Calculated properties

* ScInGa2O6 (R3): GGA-PBEsol bulk modulus B_0 198 GPa
* Al3Cu2 (I4/mmm), (101) facet, slab thickness = 10.9 Å: LDA (remark: doubtful: it includes the strain energy of another functional's geometry) surface formation energy 1.40 J m-2
* InGaAlAs3 (Imm2), (010) surface, 4.2 Å film: GGA-PBE E_vac − E_CBM 3.87 eV
* ordered GaSe0.5S0.5 (P-6m2), neutral fluorine interstitial, 32-atom supercell: optB86b-vdW (remark: doubtful) total spin magnetic moment of the cell 0.433 μ_B, highest spin magnetic moment among all atomic sites 0.015 μ_B
* cubic potassium niobate: GGA-PBE computed E_gap 1.51 eV
* Ge3HfSi2N8 (C2): LDA mean separation ⟨d⟩ between silicon and its 4 closest neighbors 1.736 Å, mean separation ⟨d⟩ between hafnium and its 4 closest neighbors 2.016 Å
* HfTiO4 (C2/m): GGA-PBEsol separation of the closest pair of atoms 1.809 Å
* ZrTiSi2 (Pmn21), neutral N interstitial, 32-atom cell: RPBE density of states N(E) averaged over approximately E_F ± 0.4 eV 0.378 states/eV per atom